Calculated properties

At the AM05 level, MgZnTe2 (P-4m2) (+1.5% biaxial strain in the (100) plane, other dimensions held) shows an energy relative to the unstrained cell of 4.204 meV/atom and a mean in-plane stress, positive in tension of 1.327 GPa.

At the PET-OMat-S (machine-learned potential) level, CdSiPBi (I212121) (+2.4% uniaxial strain along [010], other dimensions held) shows an energy relative to the unstrained cell of 3.349 meV/atom and a uniaxial stress, positive in tension of 1.602 GPa.

At the BEEF-vdW level, InAlPAs (Pmm2) (-3.6% biaxial strain in the (010) plane) shows an energy relative to the unstrained cell of 26.75 meV/atom and a mean in-plane stress, positive in tension of -4.842 GPa.

According to SevenNet-l3i5 (machine-learned potential), Rb2KTeH (P4/mmm) (+1% uniaxial strain along [100]) has an energy relative to the unstrained cell of 0.262 meV/atom and a uniaxial stress, positive in tension of 0.239 GPa.

At the r²SCAN level, Ag2HgGeS2Te2 (C2) (-4.5% uniaxial strain along [010]) shows an energy relative to the unstrained cell of 3.875 meV/atom and a uniaxial stress, positive in tension of -0.949 GPa.

According to SevenNet-0 (machine-learned potential), Sr2AlO3H (I4mm) (+1.5% biaxial strain in the (110) plane) has an energy relative to the unstrained cell of 3.400 meV/atom and a mean in-plane stress, positive in tension of 2.640 GPa.

According to GFN1-xTB (tight binding), Al3PAs2 (Imm2) (-3% biaxial strain in the (001) plane) has an energy relative to the unstrained cell of 11.69 meV/atom and a mean in-plane stress, positive in tension of -3.039 GPa.

According to r²SCAN, Ba4BiAsO8 (Cmmm) (-1.5% uniaxial strain along [100]) has an energy relative to the unstrained cell of 1.595 meV/atom and a uniaxial stress, positive in tension of -2.053 GPa.

At the MACE-MPA-0 (machine-learned potential) level, B11 TiAg (+2.4% uniaxial strain along [110], other dimensions held) shows an energy relative to the unstrained cell of 4.157 meV/atom and a uniaxial stress, positive in tension of 3.072 GPa.

According to PET-OMat-S (machine-learned potential), YTlSe2 (P63/mmc) (-1% biaxial strain in the (0001) plane) has an energy relative to the unstrained cell of 1.371 meV/atom and a mean in-plane stress, positive in tension of -0.755 GPa.

At the r²SCAN level, CdZn4SeTe4 (R3m) (-1.2% biaxial strain in the (10-10) plane) shows an energy relative to the unstrained cell of 2.340 meV/atom and a mean in-plane stress, positive in tension of -1.102 GPa.

According to PET-MAD-S 1.6 (machine-learned potential), MgZr3 (I4/mmm) (-1.5% biaxial strain in the (001) plane) has an energy relative to the unstrained cell of 1.795 meV/atom and a mean in-plane stress, positive in tension of -0.941 GPa.

At the r²SCAN level, Ba2LaNbO6 (C2/m) (+1% uniaxial strain along [010]) shows an energy relative to the unstrained cell of 0.702 meV/atom and a uniaxial stress, positive in tension of 1.385 GPa.

At the r2SCAN+D3(BJ) level, KLa2NbO6 (C2/m) (-1.5% biaxial strain in the (010) plane) shows an energy relative to the unstrained cell of 4.913 meV/atom and a mean in-plane stress, positive in tension of -3.441 GPa.

At the PET-MAD-S 1.6 (machine-learned potential) level, Ta2AlC MAX phase (-3% biaxial strain in the (11-20) plane) shows an energy relative to the unstrained cell of 24.47 meV/atom and a mean in-plane stress, positive in tension of -9.926 GPa.

At the r²SCAN level, Sc3Al2N5 (R-3m) (+3% biaxial strain in the (0001) plane) shows an energy relative to the unstrained cell of 30.34 meV/atom and a mean in-plane stress, positive in tension of 15.18 GPa.

At the SOGGA level, Sb3AlNAs3 (Cm) (+3% biaxial strain in the (001) plane) shows an energy relative to the unstrained cell of 8.863 meV/atom and a mean in-plane stress, positive in tension of 1.994 GPa.

At the PBEsol level, Cs2Li3At5 (C2/m) (+3.6% biaxial strain in the (100) plane, other dimensions held) shows an energy relative to the unstrained cell of 6.849 meV/atom and a mean in-plane stress, positive in tension of 0.693 GPa.

According to PBEsol, palmierite-type barium orthovanadate (+1.5% uniaxial strain along [1-100]) has an energy relative to the unstrained cell of 0.825 meV/atom and a uniaxial stress, positive in tension of 1.133 GPa.

At the SevenNet-l3i5 (machine-learned potential) level, La2Fe2Al2C (C2/m) (+1.6% biaxial strain in the (001) plane, other dimensions held) shows an energy relative to the unstrained cell of 5.962 meV/atom and a mean in-plane stress, positive in tension of 3.112 GPa.

According to PET-OMat-S (machine-learned potential), kesterite-type CZTSe (-0.5% biaxial strain in the (100) plane) has an energy relative to the unstrained cell of 0.262 meV/atom and a mean in-plane stress, positive in tension of -0.339 GPa.

At the PBEsol level, wurtzite beryllium oxide (-1% uniaxial strain along [11-20]) shows an energy relative to the unstrained cell of 0.969 meV/atom and a uniaxial stress, positive in tension of -4.033 GPa.

According to r²SCAN, chalcostibite copper antimony disulfide (-2.4% uniaxial strain along [010]) has an energy relative to the unstrained cell of 3.261 meV/atom and a uniaxial stress, positive in tension of -2.087 GPa.

At the MACE-MPA-0 (machine-learned potential) level, Cd3Zn2S4Se (R3m) (-0.5% uniaxial strain along [11-20]) shows an energy relative to the unstrained cell of 0.096 meV/atom and a uniaxial stress, positive in tension of -0.252 GPa.

According to r2SCAN+SOC, SnGe3Si6 (R3m) (-1.2% biaxial strain in the (0001) plane) has an energy relative to the unstrained cell of 3.985 meV/atom and a mean in-plane stress, positive in tension of -2.411 GPa.

According to r²SCAN, AlInGa2As3Sb (Amm2) (+4.5% biaxial strain in the (001) plane, other dimensions held) has an energy relative to the unstrained cell of 40.88 meV/atom and a mean in-plane stress, positive in tension of 5.131 GPa.

At the r²SCAN level, MgBiO3 (R-3) (-2% biaxial strain in the (10-10) plane) shows an energy relative to the unstrained cell of 8.356 meV/atom and a mean in-plane stress, positive in tension of -5.025 GPa.

At the PET-MAD-S 1.6 (machine-learned potential) level, wurtzite silicon carbide (+0.8% biaxial strain in the (11-20) plane) shows an energy relative to the unstrained cell of 2.091 meV/atom and a mean in-plane stress, positive in tension of 4.000 GPa.

According to PBEsol, CaZrIr2 (P4/mmm) (-1.5% biaxial strain in the (001) plane) has an energy relative to the unstrained cell of 6.691 meV/atom and a mean in-plane stress, positive in tension of -3.796 GPa.

According to PET-OMAD-S (machine-learned potential), MgRuPdIn (F-43m) (-2.4% biaxial strain in the (111) plane, other dimensions held) has an energy relative to the unstrained cell of 20.62 meV/atom and a mean in-plane stress, positive in tension of -9.281 GPa.

According to vdW-DF2, SrLaPSe (R3m) (+0.8% biaxial strain in the (0001) plane) has an energy relative to the unstrained cell of 1.195 meV/atom and a mean in-plane stress, positive in tension of 0.749 GPa.

According to r²SCAN, GeSiN2O (Cm) (+1% biaxial strain in the (001) plane) has an energy relative to the unstrained cell of 2.021 meV/atom and a mean in-plane stress, positive in tension of 2.802 GPa.